Computed values

PET-OMat-S (machine-learned potential) gives ScSnTe (P4/nmm) (remark: without LO-TO splitting) a highest Γ-point phonon frequency of 189 cm-1.
PET-OMAD-S (machine-learned potential) gives BAl3P3As (Pmm2) (remark: without LO-TO splitting) a highest Γ-point phonon frequency of 619 cm-1.
DFT-PBEsol predicts that Br2Cl4InLiNa2 (P1) (+0.8% uniaxial strain along [100]) (remark: without LO-TO splitting) has a highest Γ-point phonon frequency of 272 cm-1.
DFT (r2SCAN) gives Al2CuTa (P4/mmm) (remark: without LO-TO splitting) a highest Γ-point phonon frequency of 377 cm-1.
DFT (r2SCAN) gives Al2BaHg2Sc (P-3m1) (remark: without LO-TO splitting) a highest Γ-point phonon frequency of 273 cm-1.
DFT (LDA) predicts that PbGe3 (R3m) (remark: without LO-TO splitting) has a highest Γ-point phonon frequency of 263 cm-1.
DFT (r2SCAN) predicts that In3Ga3P4Sb2 (P3m1) (+1.5% shear strain between [11-20] and [1-100]) (remark: without LO-TO splitting) has a highest Γ-point phonon frequency of 361 cm-1.
DFT (r2SCAN) gives Cu3V (Pm-3m) (on the lattice of VIr3) (remark: doubtful; without LO-TO splitting) a highest Γ-point phonon frequency of 217 cm-1.
HSE12s predicts that CuPdSnZr (F-43m) (remark: without LO-TO splitting) has a highest Γ-point phonon frequency of 176 cm-1.
DFT (r2SCAN) predicts that full-Heusler Fe2GaV (-2.25% biaxial strain in the (001) plane) (remark: without LO-TO splitting) has a highest Γ-point phonon frequency of 339 cm-1.
DFT-PBEsol predicts that CaLa2O6V (R-3) (remark: without LO-TO splitting) has a highest Γ-point phonon frequency of 680 cm-1.
HSE06+D3 gives C2H6Zn (P21/c) (at 2 GPa) (remark: without LO-TO splitting) a highest Γ-point phonon frequency of 3146 cm-1.